Computed values

1. InAlN2 [P3m1], at 4.5 GPa: DFT-PBE (remark: without LO-TO splitting) highest Γ-point phonon frequency 719 cm⁻¹